First-principles data

compound & symmetry & system & theory & remark & result \\
\hline
PdNi5 & P-62m & - & MS-B86bl & - & mean density of states in a window of roughly ±0.2 eV centred on E_F 1.128 states/eV per atom; spin polarization around the Fermi energy -73.93 %; largest single-site spin moment (m_max) 0.772 Bohr magnetons \\
Cr2CdC & Cm & spins up-up-down & rVV10 & doubtful & magnetic moment 0.02 Bohr magnetons per atom \\
Hf7P3 & P6_3mc, no. 186 & - & PET-OMat-S (machine-learned potential) & - & lowest zone-center optical phonon frequency (negative if imaginary) 38.77 cm-1 \\
LaMnGe & Pmmn & spins 90° spiral & r2SCAN & - & magnetic moment 0.00 Bohr magnetons per atom \\